Computed values

When TiMn2Pt9 in P4/mmm is calculated with DFT-r2SCAN, the sizes of spin moments (with spin-orbit coupling, Mn) is 4.09 μB and the net spin moment (with spin-orbit coupling) is 9.42 μB per formula unit.
We ran DFT-r2SCAN on AgZnAl2 in P2/m and found that its resistivity times mean free path along worst axis is 11.2 ×10⁻¹⁶ Ω m².